Simulation summary

crystal  symmetry  system  theory  remark  CBM effective mass [m_e]
MgCdTe2  R3m  -3% biaxial strain in the (0001) plane, other dimensions held  GGA-PBEsol  -  0.12
m-zirconia  -  ε = +2% along [001], all other strain components zero  GGA-PBEsol  -  1.61
Pt3SSe5  -  two-dimensional structure  GGA-PBE  -  0.32
cubic strontium stannate  -  keeping the BaSnO3 lattice  GGA-PBEsol  -  0.16
S3SeZr2  P3m1, no. 156  -  vdW-DF-cx  -  0.65
GaInS2  P-6m2, no. 187  -  PBE+D3(BJ)  -  0.16
K2NiF4-type dicalcium silicate  I4/mmm, no. 139  under biaxial strain of -1% in the (110) plane  r²SCAN  -  0.62
cubic perovskite lead titanate  -  -  LAK  doubtful  0.73
Ga3In2P5  R3m, no. 160  -  GGA-PBE  -  0.07
AlInN4ScY  Cm, no. 8  ε = +2.4% along [001], all other strain components zero  GGA-PBE  -  0.43
Mg6SSe5  R3, no. 146  -  BLYP  -  0.21
Ge3S4Se2  P-1, no. 2  -  r2SCAN+D3(BJ)  doubtful  0.34
MgO2Sn  P4mm, no. 99  -  vdW-DF2  -  0.36
AsBiF12Li2  P-1, no. 2  uniaxial [001] strain of -0.5%  GGA-PBE  -  2.02
titanium orthosilicate  F-43m, no. 216  -  WC  -  3.63
AlGaIn2P4  P-4m2, no. 115  under biaxial strain of +0.5% in the (001) plane  GLLB-SC  -  0.16